First-principles data

Co₃O₂F₄ (space group P2₁/c, No. 14) | DFT-HSE06 | calculated min. direct gap: 2.28 eV
SnHPO₃ (space group Cc, No. 9) | DFT-HSE06 | calculated min. direct gap: 4.86 eV | calculated energy gap including spin-orbit interaction: 4.57 eV
HgRe₂O₈ (space group P3̄m1, No. 164) | rev-vdW-DF2 | calculated min. direct gap: 3.46 eV
Ag₂ZnSiO₄ (space group Pc, No. 7) | r2SCANh | calculated min. direct gap: 2.01 eV | density: 5.99 g/cm³ | decomposition energy ΔEd (compound minus competing phases): 5 meV atom⁻¹
CaMg3Si4O12 (space group C2) | DFT-HSE06 | calculated min. direct gap: 6.80 eV
Bi13O20 (space group I23) | DFT-r2SCAN | calculated min. direct gap: 1.42 eV | calculated energy gap including spin-orbit interaction: 0.70 eV
Zr₃N₄ (space group Pnma, No. 62) | DFT-HSE06 | calculated min. direct gap: 1.98 eV; vs expt.: Zr3N4 (cubic Th3P4 type, I-43d): band gap 1.6 eV (direct; spectroscopy combined with theory, soft X-ray spectroscopy)
ilmenite-type MgSnO3 (space group R-3) | r2SCANh | calculated min. direct gap: 4.69 eV | calculated energy gap including spin-orbit interaction: 4.49 eV | density: 5.67 g/cm³ | decomposition energy ΔEd (compound minus competing phases): 11 meV atom⁻¹; vs expt.: MgSnO3 (phase not stated): optical gap 3.38 eV (film, direct allowed, spray-deposited from 1:1 Mg:Sn solution, annealed at 500 C, Tauc plot)